{"compound": "BaPd4SnP2", "space_group": "P4/mmm", "system": "neutral Ba vacancy, 32-atom cell, from the pure elements", "method": "PBEsol", "formation energy E_f [eV]": 3.55}
{"compound": "K2AgAs", "space_group": "Cmcm", "system": "Mn-on-Ag substitution (Mn_Ag), Mn doping level: 25%", "method": "HSE06", "remark": "doubtful", "calculated largest energy gap near the Fermi level [eV]": 0.696}
{"compound": "CaPt2GeSi", "space_group": "P4/nmm", "system": "(100) face, 6.4 Å thick", "method": "HSE06", "DOS near EF (about ±0.2 eV) [states/eV per atom]": 0.477}
{"compound": "CaSn2Te3", "space_group": "P-3m1", "system": "(10-10) face, 3.9 Å thick", "method": "r²SCAN", "EA [eV]": 4.12}